First-principles data

When Pd on the Hf site in m-hafnium oxide (net magnetization 1 μB (q = +1), 0 μB (q = 0)) is calculated with HSE06 (remark: from an extrapolated curve; such values missed their lab check), the structural relaxation energy of the q = +1 state from the atomic positions of the q = 0 state is 0.95 eV and the HR factor, q = +1, starting at the q = 0 geometry is 31.
When the aqueous equilibrium [Ni(H2O)6]²⁺ + C2H3N3 ⇌ [Ni(C2H3N3)(H2O)5]²⁺ + H2O (ligand, in any protonation state: 1,2,3-triazole) is calculated with r2SCAN-D4/SMD//B3LYP-D4 with no outer waters (remark: the same calculation in ωB97M-V/SMD missed its lab check; the method's mean absolute error on like measurements is 8.8 log units; a structure keeps a stray imaginary mode), the log10 of the stability constant at 25 °C is 2.6.
When Al on the Si site in tetragonal WSi2 (tungsten disilicide) (I4/mmm, no. 139) is calculated with r2SCAN (remark: not checked against measurements), the formation energy above that of the most favorable Al site, at the W-rich extreme where the formation energy of a native defect falls to zero is 0.00 eV, the formation energy above that of the most favorable Al site, at the Si-rich extreme where the formation energy of a native defect falls to zero is 0.84 eV and the formation energy above that of the most favorable Al site, for chemical potentials at the middle of their allowed range is 0.00 eV.
When the aqueous cleavage of the Hf-N bond of Hf(NH2)3-NHHf(NH2)3 (a cluster model of a nitrogen-rich nitride of Hf) by H2O2 (keeping its O-O bond) (3 additional explicit waters, etchant concentration 1 mol/L, via initial coordination of the entering group to the metal) is calculated with PBE0-D3(BJ)/SMD//B3LYP-D4 (remark: this method missed its lab check; rough, as its top isn't a saddle; the metal has fewer neighbors than in many solids, so may react far more easily than its film; the metal may hold too few waters; ωB97M-V's barriers on metals are below measured ones; forms with a further bridge, which can be much lower, were left out), the largest free energy barrier at 25 °C measured from the reactants or any preceding on- or off-pathway minimum is 46.9 kJ/mol and the decadic logarithm of the Eyring–Polanyi rate per bond in s⁻¹ at 25 °C with etchant at 1 mol dm⁻³ is 4.6.